{"formula": "reaction Al(GeH3)Cl2(g) + e⁻ → Al(GeH3)Cl⁻(g) + Cl(g)", "xc": "PBE0-D3(BJ)//ωB97X-D3(BJ)", "remark": "not checked against measurements", "0 K thermochemical threshold energy [eV]": 2.94}
{"formula": "amorphous phase of Si2N2O", "case": "one H2 molecule, at one cell's lowest site, centred 3.18 Å from the nearest atom of the undisturbed glass, closest contact H to O 2.82 Å, at rest", "xc": "r²SCAN+rVV10", "remark": "a learned potential made the glass", "highest harmonic vibrational wavenumber of the guest in the rigid glass [cm⁻¹]": 4320, "harmonic vibrational frequency of the guest's 2nd highest mode with the glass atoms frozen [cm⁻¹]": 310, "3rd largest harmonic wavenumber of the guest species with the host immobilized [cm⁻¹]": 200, "4th highest harmonic frequency from the guest-only partial Hessian [cm⁻¹]": 190, "5th highest harmonic frequency from the guest-only partial Hessian [cm⁻¹]": 160}
{"formula": "Si-terminated C54-TiSi2(111) with an adlayer of SiH", "case": "1.36 nm² cell", "xc": "optB88-vdW//rev-vdW-DF2", "remark": "not checked against measurements; lies above a mixture of thinner and denser layers in rev-vdW-DF2", "mean reaction energy per adsorbate for forming the adlayer from SiH4(g) and H2(g), at 4.4 nm⁻² [eV]": -0.22}
{"formula": "reaction between adsorbed Pt(CH3)2(CO)2 and one hydrogen adatom yielding surface-bound Pt(CH3)(CO)2 and CH4 on the Si-terminated (011) face of PtSi (axes chosen so that b < a < c)", "xc": "harmonic transition-state theory on r²SCAN+rVV10//rev-vdW-DF2", "remark": "the same calculation in rev-vdW-DF2 missed its lab check on barriers", "log10 of the forward rate constant in site⁻¹ s⁻¹ at 200 °C and unit coverages": 0.6, "log10 of the forward rate constant in site⁻¹ s⁻¹ at 300 °C and unit coverages": 2.9, "log10 of the forward rate constant in site⁻¹ s⁻¹ at 400 °C and unit coverages": 4.4, "lg(k_rev/s⁻¹) at 300 °C, site-normalised, unit coverages": -1.5}
{"formula": "an O vacancy near the interface of amorphous HfO2 on amorphous InGa3Zn2O8", "case": "5.5 Å into the amorphous HfO2 from interface 2, total charge +2, reaction: H in the O vacancy + H on a nearby anion → the vacancy + H2", "xc": "r²SCAN + harmonic transition-state theory", "remark": "one path at one site in one model; only H's modes are counted; no tunnelling; not checked against measurements", "factor by which the forward reaction is faster with hydrogen than with deuterium at 125 °C": 2.2, "factor by which the forward reaction is faster with hydrogen than with deuterium at 400 °C": 1.7}
{"formula": "Mo (molybdenum)", "sg": "Im-3m", "case": "vacancy-trapped carbon", "xc": "PBEsol on rescaled r²SCAN geometries", "remark": "not checked against measurements", "log10 of the vacancy concentration per host atom required to trap 50% of the C at 100 °C": -22.6, "log10 of the vacancy concentration per host atom required to trap 50% of the C at 400 °C": -12.7, "log10 of the vacancy concentration per host atom required to trap 50% of the C at 800 °C": -8.1}
{"formula": "MgO (magnesium oxide)", "case": "Fe interstitial defect", "xc": "r²SCAN with HSE06 band edges", "remark": "a lower state may be missing; less sure for a partly filled d or f shell; the host's gap may be too narrow", "(2+/+) defect level above the top of the valence band [eV]": 3.47, "(2+/+) defect level below the bottom of the conduction band [eV]": 3.07, "(+/0) defect level above the top of the valence band [eV]": 5.24, "(+/0) defect level below the bottom of the conduction band [eV]": 1.29}
{"formula": "SiO2 on 4H-SiC(11-20)", "case": "Si atom (bonded to 4 O at 1.61 to 1.62 Å; 3.6 Å from the defect's centre; 3.3 Å into the amorphous SiO2 from the interface) at interstitial C (charge 0; 4.7 Å into the amorphous SiO2 from the interface) in a stack", "xc": "HSE06 ΔSCF", "remark": "atoms' shifts narrowly missed their lab check; one small model of the interface; the frozen core made Si's shifts 12% too large in test molecules", "Si 2p binding energy shift with respect to the same atom without the defect [eV]": 0.07}